According to HSE06, a chlorine interstitial defect (Clᵢ) in zircon-type O₄SiZr (remark: a lower state may be missing; a further charge may be stable; this method missed its lab check) has a highest stable charge of 4 e.
According to r²SCAN with HSE06 band edges, a cobalt interstitial defect (Coᵢ) in Al₂MgO₄ spinel (space group Fd3̄m) (remark: a lower state may be missing; the carriers may be the host's own; a charge may not be stable) has a highest stable charge of 4 e.
According to r²SCAN with HSE06 band edges, phosphorus on the magnesium site (P_{Mg}) in MgSe₈Zn₇ (space group F4̄3m) (atomically ordered alloy) has a highest stable charge of 3 e and a lowest stable charge of -1 e.
According to HSE06, nickel on the antimony site (Ni_{Sb}) in tellurantimony (Sb₂Te₃) (remark: a further charge may be stable; this method missed its lab check) has a highest stable charge of 0.00 e.